DFT results

According to MACE-MPA-0 (machine-learned potential), Pb_{Ag} in chalcopyrite AgAlSe2 (substitution level 1/10) has a substitution energy of 0.54 eV.
According to DFT-PBEsol, Mn_{Nb} (5-fold site) in γ-Nb4N3 [I4/mmm] (substitution level 1/20) has a substitution energy of 1.98 eV.
At the r2SCAN+rVV10 level, Te_{S} in 2H-TaS2 [P6_3/mmc] (substitution level 1/16) (remark: doubtful: the cells may differ in a second way, such as a distortion that only some of them made, so their differences needn't come from the stated change) shows a substitution energy of 1.32 eV.
At the DFT-HSE06 level, a substitutional vanadium impurity at the tantalum site (next to 5 Ta and 3 W) in Ta4W3 [R-3m] (substitution level 1/16) shows a substitution energy of 0.03 eV.